Computed values

HfZrO (P2_1/c), Nb replacing Zr (Nb_Zr), 1 in 8 / HSEsol / density of states within about 0.4 eV of the Fermi energy 0.257 states/eV per atom
PdCu2In (P4/mmm), neutral vacancy on the Cu sublattice (V_Cu), 32-atom cell / r2SCAN / density of states within about 0.4 eV of the Fermi energy 0.340 states/eV per atom
LaSc2Ga2 (I4/mmm), Ta replacing Sc (Ta_Sc), 1 in 10 / rMS-RPBEl / density of states within about 0.4 eV of the Fermi energy 0.945 states/eV per atom
Ru6GeSi5 (Pmmm), Mn substituting for Ru (14-fold site), 1 in 12 / PBEsol / density of states within about 0.4 eV of the Fermi energy 0.220 states/eV per atom
Lu5Rh3 (P6_3/mcm) / OFR2 / density of states within about 0.4 eV of the Fermi energy 0.677 states/eV per atom
Ta2Te3, I replacing Te (I_Te) (site 1 of 3) in a sheet, 1 in 18 / HSE06 / density of states within about 0.4 eV of the Fermi energy 0.189 states/eV per atom
Ge3Si11C2 (P1) / GFN1-xTB (tight binding) / density of states within about 0.4 eV of the Fermi energy 0.144 states/eV per atom
Mn2ZnC (P6_3/mmc) / r2SCAN / density of states within about 0.4 eV of the Fermi energy 0.404 states/eV per atom / spin polarization around the Fermi energy -33.61 % / largest atomic spin magnetic moment 2.567 μ_B
Ru5Al6 (C2/m), Zn replacing Al (Zn_Al) (13-fold site), 1 in 18 / PBEsol / density of states within about 0.4 eV of the Fermi energy 0.771 states/eV per atom
TaSi6C7 (R3m) / r2SCAN (remark: doubtful: the average over energy may be far from the value at the Fermi level itself, and can even change the other way) / density of states within about 0.4 eV of the Fermi energy 0.136 states/eV per atom
Ge2SbSe3 (P2_1/m) / LDA / density of states within about 0.4 eV of the Fermi energy 0.219 states/eV per atom
Sc8Si3Te4Se (R-3m), neutral Sc vacancy (next to 3 Si and 3 Te), 32-atom cell / HSE06 / density of states within about 0.4 eV of the Fermi energy 0.241 states/eV per atom
Ti4Zn (Fmmm) / LDA / density of states within about 0.4 eV of the Fermi energy 1.283 states/eV per atom
Y2Ag2Mg2Ga (Cm) / HSE06 / density of states within about 0.4 eV of the Fermi energy 0.494 states/eV per atom / enthalpy of mixing ΔH_mix from the C2/m end members Y2Ag2Ga3 and Y2Ag2Mg3 7.308 meV per atom
La2Ru4Al3InB2 (I4mm) / OFR2 / density of states within about 0.4 eV of the Fermi energy 0.398 states/eV per atom
MoSi2 (Pnma), Re replacing Mo (Re_Mo), 25% Re / rVV10 / density of states within about 0.4 eV of the Fermi energy 0.204 states/eV per atom
TiNb3Co8 (P3m1), neutral Nb vacancy (next to 12 Co and 4 Nb), 36-atom cell / PBEsol / density of states within about 0.4 eV of the Fermi energy 1.405 states/eV per atom / spin polarization around the Fermi energy -9.14 % / net μ_spin per cell 10.97 μ_B / largest atomic spin magnetic moment 0.717 μ_B
RhIr2Te6 (C2/m, monoclinic), Ir-site Bi, 1 in 12 / r2SCAN+SOC / density of states within about 0.4 eV of the Fermi energy 0.325 states/eV per atom
Ti4GaGe7 (C2), Al replacing Ge (Al_Ge) (site 1 of 5), 1 in 28 / LDA / density of states within about 0.4 eV of the Fermi energy 0.319 states/eV per atom
TaMoS2Se2, sheet / r2SCAN+SOC / density of states within about 0.4 eV of the Fermi energy 0.460 states/eV per atom
HfZrNb2Sn2 (I4mm), Sb replacing Sn (Sb_Sn) (next to 4 Hf, 4 Nb and 1 Zr), 1 in 10 / OFR2 / density of states within about 0.4 eV of the Fermi energy 0.548 states/eV per atom
FeNbF6 (Fm-3m), neutral vacancy on the F sublattice (V_F), 32-atom cell / r2SCAN / density of states within about 0.4 eV of the Fermi energy 0.262 states/eV per atom / spin polarization around the Fermi energy -99.94 % / net μ_spin per cell 11 μ_B / largest atomic spin magnetic moment 3.683 μ_B
ZrTa2Al4 (I4/mmm), neutral Zr-on-Al antisite, 28-atom cell / BLYP / density of states within about 0.4 eV of the Fermi energy 0.545 states/eV per atom
Sr2Au4ZnSi3 (C222), Ge substituting for Si (5-fold site), 1 in 9 / PBEsol / density of states within about 0.4 eV of the Fermi energy 0.389 states/eV per atom